First-principles data

[HSE06 + spin-orbit coupling] CaVF7 in P2_1/m, No. 11, conduction electrons (remark: The electrons are so heavy that they may hop rather than move in bands, which the calculation assumes): thermopower S with 1e+18 carriers/cm³ at 300 K = -802 uV/K, thermopower S with 1e+19 carriers/cm³ at 300 K = -604 uV/K, thermopower S with 1e+20 carriers/cm³ at 300 K = -406 uV/K, thermopower S with 1e+21 carriers/cm³ at 300 K = -214 uV/K
[r²SCAN + spin-orbit coupling] Ba2Ta2O7 in C2/m, No. 12, p-type conduction: thermopower S with 1e+18 carriers/cm³ at 300 K = 701 uV/K, thermopower S with 1e+19 carriers/cm³ at 300 K = 503 uV/K, thermopower S with 1e+20 carriers/cm³ at 300 K = 307 uV/K, thermopower S with 1e+21 carriers/cm³ at 300 K = 126 uV/K
[HSE06 + spin-orbit coupling] KPO2F2 in Pnma, No. 62, conduction electrons: thermopower S with 1e+18 carriers/cm³ at 300 K = -419 uV/K, thermopower S with 1e+19 carriers/cm³ at 300 K = -227 uV/K, thermopower S with 1e+20 carriers/cm³ at 300 K = -75 uV/K
[HSE06 + spin-orbit coupling] AlSb in P4_2/mnm, No. 136, p-type conduction: thermopower S with 1e+18 carriers/cm³ at 300 K = 369 uV/K, thermopower S with 1e+19 carriers/cm³ at 300 K = 193 uV/K, thermopower S with 1e+20 carriers/cm³ at 300 K = 90 uV/K, thermopower S with 1e+21 carriers/cm³ at 300 K = 28 uV/K
[HSE06 hybrid DFT] MgAgAs-type ErAuSn, p-type conduction: thermopower S with 1e+18 carriers/cm³ at 300 K = 248 uV/K, thermopower S with 1e+19 carriers/cm³ at 300 K = 290 uV/K, thermopower S with 1e+20 carriers/cm³ at 300 K = 117 uV/K, thermopower S with 1e+21 carriers/cm³ at 300 K = 28 uV/K
[HSE06 + spin-orbit coupling] LaP3O9 in C2221, electrons: thermopower S with 1e+18 carriers/cm³ at 300 K = -416 uV/K, thermopower S with 1e+19 carriers/cm³ at 300 K = -224 uV/K, thermopower S with 1e+20 carriers/cm³ at 300 K = -69 uV/K, thermopower S with 1e+21 carriers/cm³ at 300 K = -6 uV/K
[HSE06 + spin-orbit coupling] WO3 in P2_12_12_1, No. 19, conduction electrons: thermopower S with 1e+18 carriers/cm³ at 300 K = -557 uV/K, thermopower S with 1e+19 carriers/cm³ at 300 K = -362 uV/K, thermopower S with 1e+20 carriers/cm³ at 300 K = -183 uV/K, thermopower S with 1e+21 carriers/cm³ at 300 K = -40 uV/K
[HSE06 + spin-orbit coupling] Sn2Sb2Te5 in P-3m1, electrons: thermopower S with 1e+18 carriers/cm³ at 300 K = -287 uV/K, thermopower S with 1e+19 carriers/cm³ at 300 K = -169 uV/K, thermopower S with 1e+20 carriers/cm³ at 300 K = -57 uV/K
[HSE06 + spin-orbit coupling] AgV3O8 in P2_1/m, No. 11, conduction electrons: thermopower S with 1e+18 carriers/cm³ at 300 K = -686 uV/K, thermopower S with 1e+19 carriers/cm³ at 300 K = -488 uV/K, thermopower S with 1e+20 carriers/cm³ at 300 K = -290 uV/K, thermopower S with 1e+21 carriers/cm³ at 300 K = -102 uV/K
[HSE06 + spin-orbit coupling] BaSr2Ti2O7 in I4/mmm, No. 139, p-type conduction: thermopower S with 1e+18 carriers/cm³ at 300 K = 608 uV/K, thermopower S with 1e+19 carriers/cm³ at 300 K = 410 uV/K, thermopower S with 1e+20 carriers/cm³ at 300 K = 223 uV/K, thermopower S with 1e+21 carriers/cm³ at 300 K = 110 uV/K
[r²SCAN + spin-orbit coupling] Sr2CaAsN in Imma, No. 74, conduction electrons (remark: The undoped crystal's own electrons and holes change the coefficient by 10 μV/K or more up to 10¹⁸ per cm³ at 900 K, and the second set's often at heavier doping and lower temperature too. Those values hang on the gap, and on giving electrons and holes the same relaxation time. r2SCAN usually makes a gap too narrow. HSE06 gives these bands a gap of 1.09 eV): thermopower S with 1e+18 carriers/cm³ at 300 K = -322 uV/K, thermopower S with 1e+19 carriers/cm³ at 300 K = -144 uV/K, thermopower S with 1e+20 carriers/cm³ at 300 K = -45 uV/K
[r²SCAN + spin-orbit coupling] Ba2OTe in P4/nmm, No. 129, p-type conduction: thermopower S with 1e+18 carriers/cm³ at 300 K = 554 uV/K, thermopower S with 1e+19 carriers/cm³ at 300 K = 360 uV/K, thermopower S with 1e+20 carriers/cm³ at 300 K = 185 uV/K, thermopower S with 1e+21 carriers/cm³ at 300 K = 66 uV/K